{"formula": "ZrPtSi", "sg": "P63mc", "xc": "SCAN", "remark": "doubtful: it includes the strain energy of another functional's geometry", "formation energy [eV per atom]": -1.28}
{"formula": "NbW2MoSe8", "sg": "P3m1", "xc": "optB86b-vdW", "formation energy [eV per atom]": -0.65}
{"formula": "Ba2PbAsBi", "sg": "Cmc21", "xc": "r2SCAN", "formation energy [eV per atom]": -0.95}
{"formula": "BeZnO2", "sg": "No. 122", "xc": "r2SCAN", "formation energy [eV per atom]": -2.29}
{"formula": "HfPt2S2Se4", "sg": "No. 156", "xc": "r2SCAN+rVV10", "remark": "doubtful: it includes the strain energy of another functional's geometry", "formation energy [eV per atom]": -0.87}
{"formula": "Ag3HgSe2", "sg": "No. 155", "xc": "SCAN", "remark": "doubtful: it includes the strain energy of another functional's geometry", "formation energy [eV per atom]": 0.00}
{"formula": "TiW2O8", "sg": "No. 164", "xc": "r2SCAN+D3(BJ)", "formation energy [eV per atom]": -2.51}
{"formula": "TiPdSi", "sg": "No. 189", "xc": "MACE-MPA-0 (machine-learned potential)", "formation energy [eV per atom]": -0.80}
{"formula": "K2Au2ZrTe4", "sg": "No. 21", "xc": "HSE06", "formation energy [eV per atom]": -0.78}
{"formula": "Mg3TaAu4", "sg": "No. 123", "xc": "HSE06", "formation energy [eV per atom]": -0.41}
{"formula": "TiPt3Ag2", "sg": "Cmmm", "xc": "HSE06", "formation energy [eV per atom]": -0.48}
{"formula": "Mo5Pd", "sg": "No. 65", "xc": "SevenNet-0 (machine-learned potential)", "formation energy [eV per atom]": -0.02}